Simulation summary

| compound | case | theory | remark | log10 of the equilibrium fractional coverage by the intact molecule at 250 °C, ignoring reactions |
|---|---|---|---|---|
| amorphous HfO2 with 6.7 OH per nm² | tetrakis(dimethylamido)hafnium adsorbed on a full inhibitor layer of 1-hexyne (bound by BuCCH + OH* → C6H9* + H2O; 5.0 per nm²), 1.19 nm² cell, gas at 10 Pa | transition-state theory on ωB97M-V//r2SCAN+rVV10 | not checked against measurements; one patch of a glass that a learned potential made; with estimated vibrations | -7.6 |